| Formula | Case | Method | Remark | Result |
|---|---|---|---|---|
| V_N near the Al2SiO5/GaN(0001) interface | GaN side of interface 2, the N-face (000-1) of GaN facing Al2SiO5, 3.5 Å in, 4 Ga neighbours | HISS | one site in one model; a metastable level in HSE06; the same calculation in HSE06 missed its lab check | trap energy ET − EV for the +1/0 transition, with respect to the GaN valence band 4.06 eV; trap energy ET − EV for the 0/-1 transition, with respect to the GaN valence band 3.59 eV |
| V_Ga near the interface of pseudomorphic Al0.5Ga0.5N on GaN(0001) | GaN side of interface 1, the Ga-face (0001) of GaN facing Al0.5Ga0.5N, 6.2 Å in, 4 N neighbours | HISS | one site in one model; a metastable level in HSE06; the defect moves or rebonds away from this site; the same calculation in HSE06 missed its lab check | trap energy ET − EV for the +3/+2 transition, with respect to the GaN valence band 1.39 eV |
| (V_N + F) near the interface of polar-oriented GaN with overlying Si3N4 | interface 1, GaN (0001) (Ga face)/amorphous Si3N4, d = 5.1 Å into the Si3N4 | r²SCAN | one site in one model; a metastable level in HSE06; includes a wider rearrangement of the stack; the same calculation in HSE06 missed its lab check | trap energy ET − EV for the +1/0 transition, with respect to the GaN valence band 1.86 eV |
| Fe on Ga's site near the interface of Al2O3 on GaN(0001) | 3.4 Å into the GaN from interface 1, the Ga face, (0001), of GaN against Al2O3 | HISS | one site in one model; one charge is only metastable | trap energy ET − EV for the +1/0 transition, with respect to the GaN valence band -0.08 eV |
| Ga vacancy near the HfO2/GaN(0001) interface | GaN side of interface 1, the Ga-face (0001) of GaN facing HfO2, 3.5 Å in, 4 N neighbours | r²SCAN | one site in one model; a metastable level in HSE06; the same calculation in HSE06 missed its lab check | trap energy ET − EV for the -1/-2 transition, with respect to the GaN valence band 1.05 eV |